- silicon (100)-(2×1) with a single bromine on each dimer atom, etch step (*Si)2SiBr2 → the surface without it + SiBr2(g) (SiBr2 leaving; once the site has reacted with 1 HBr), cell area 1.18 nm²: RPBE//r²SCAN+rVV10 (remark: r2SCAN+rVV10 missed its lab check on barriers; includes the strain of a crowded layer) E_a 1.21 eV, energy barrier of the back reaction from the adsorbed products 0.41 eV, effective activation energy E_a,eff (largest uphill climb from any state to a later one, desorption included) 1.21 eV
- low-cristobalite SiO2(101) carrying 4.9 single silanol (≡Si–OH) sites per nm², etch step (*O)3SiF + NH3(g) → (*O)2SiF(NH2) + *OH (NH3 breaking the Si-O back bond), in-plane cell area of 1.63 nm²: HSE06-D3(BJ)//r²SCAN+rVV10 with a ωB97M-V cluster correction (remark: r2SCAN+rVV10 missed its lab check on barriers; a higher saddle may lie on the way) forward barrier from the adsorbed state 1.88 eV, E(TS) − E(separated reactants) 1.10 eV, E_a,rev 0.75 eV